DFT results

Within HSE06, RuBaF6 (space group R-3m) (remark: doubtful: it includes the strain energy of another functional's geometry) is found to have a formation energy of -2.83 eV/atom.